Computed values

| compound | space group | functional | result |
|---|---|---|---|
| monoclinic V3NbO10 | Pm | r²SCAN+D3(BJ) | average V nearest-neighbor distance 1.579 Å; average Nb nearest-neighbor distance 1.776 Å |
| monoclinic V2O5 | Cc | PBEsol | average V nearest-neighbor distance 1.632 Å |